Q: What does r2SCAN give for Be$_{4}$P$_{6}$N$_{12}$S (Cm)?
A: The formation energy per atom is -0.60 eV per atom.

Q: What does r2SCAN+rVV10 give for Li$_{3}$TaTe$_{4}$ (lithium tantalum telluride) (P$\bar{4}$3m)?
A: The magnetic moment is 0.00 Bohr magnetons per atom.

Q: What does r2SCAN+rVV10 give for diaspore (AlO$_{2}$H)?
A: The magnetic moment is 0.00 Bohr magnetons per atom.

Task: estimate the PBEsol result for LaAl6 (Cmmm).
Answer: cell volume per atom 19.6 Å3/atom

Task: estimate the PBE result for a (10$\bar{1}$2) slab of Ba-Pd compound BaPd$_{2}$ (P6/mmm).
Answer: surface energy σ 0.79 J m⁻²

Task: estimate the PBEsol result for AlGaAsSb on −1%-strained GaIn$_{3}$As$_{4}$ (cation first).
Answer: absolute barrier strain 0.325 %

Q: What does PBEsol give for CaHPO4 (C2)?
A: The formation energy per atom is -2.46 eV per atom.
Experiment gives CaHPO4 (P-1) a formation enthalpy of -1814.4 kJ/mol, or -2.6864 eV/atom (single crystal, 298 K).

Task: estimate the r2SCAN result for Ca$_{2}$AcMg$_{4}$Ge$_{4}$ (calcium actinium magnesium germanide) (Immm).
Answer: cell volume per atom 23.3 Å3/atom